{"formula": "FePtNi2", "sg": "P4/mmm", "xc": "rSCAN", "E_f [eV atom⁻¹]": -0.23}
{"formula": "AuAsF6", "sg": "Fm-3m", "xc": "RPA@r2SCAN", "E_f [eV atom⁻¹]": -1.73}
{"formula": "ordered Ba2.5Sr1.5CaZn", "sg": "Imm2", "xc": "r²SCAN", "E_f [eV atom⁻¹]": -0.05}
{"formula": "stillwellite-type strontium borophosphate", "xc": "r²SCAN", "E_f [eV atom⁻¹]": -2.95}